Computed values

PBEsol+D3(BJ) gives trigonal MgAl2SiO6 (P-3m1, no. 164) (-3% biaxial strain in the (0001) plane) a hole mass (harmonic mean over directions) of 1.192 m_e, an energy relative to the unstrained cell of 25.15 meV/atom and a mean in-plane stress, positive in tension of -14.42 GPa.

LAK gives orthorhombic CaPbSn2O6 (Amm2, no. 38) (remark: doubtful) a hole mass (harmonic mean over directions) of 1.711 m_e.